Calculated properties

| formula | space group | case | functional | remark | result | lab value |
|---|---|---|---|---|---|---|
| Na₂CdPb(1 1 0) slab | F4̄3m | thickness t = 8.0 Å | PET-OMat-S (machine-learned potential) | - | surface formation energy 0.29 J m-2 | - |
| fcc lanthanum metal | Fm3̄m | - | LDA | - | near-Fermi-level density of states (DOS, window half-width ≈ 0.4 eV) 1.754 states/eV per atom | - |
| ThPd | Pnma | (001) surface, 11.6 Å film | PET-OMat-S (machine-learned potential) | - | surface formation energy 1.27 J m-2 | - |
| LiLaBi2 | P4/nmm | (100) surface, 6.8 Å film | PBEsol | - | average nearest-neighbor distance 2.956 angstrom; slab thickness between the outermost nuclei 4.790 angstrom; closest atom–atom distance 2.680 angstrom | - |
| CuZn(101̄0) slab | R3̄m | thickness t = 4.5 Å | SevenNet-l3i5 (machine-learned potential) | - | surface formation energy 1.04 J m-2 | - |
| Y2Sc3N5 | C2/m | O substituting for N (next to 3 Sc and 3 Y), 1 in 15 | SCAN | doubtful: it includes the strain energy of another functional's geometry | substitution energy E_sub -3.28 eV | - |
| AlGa3P4 | P-43m | - | HSEsol | - | calculated band-gap energy 2.21 eV | - |
| bismuth selenide iodide (BiSeI) | Pnma | (0 1 0) surface plane, thickness t = 8.4 Å | r²SCAN | - | ionization energy 6.09 eV | BiSeI (Pnma): ionisation energy 6.3 eV (approximate; BiOI contamination observed on sample surface) |
| rock-salt caesium bromide(0 0 1) slab | Fm3̄m | thickness t = 7.2 Å | HSE06 | - | E_vac − E_CBM 1.08 eV | - |
| Hf₂Sn₂Se₃S₅ | Cm | freestanding sheet, 1-layer-thick film | PBE+D3(BJ) | doubtful: the gap is so narrow that the bands may be crossed or inverted | calculated band-gap energy 0.14 eV | - |
| YInN2 | P4/mmm | (110) surface, 9.5 Å film | PBEsol | - | surface formation energy 0.93 J m-2 | - |
| α-quartz germanium(IV) oxide(0001) slab | P3₂21 | thickness t = 9.5 Å | PBE0@PBE | - | calculated band-gap energy 6.21 eV | bulk GeO2 (hexagonal, quartz type, P3121): band gap 6.6 eV |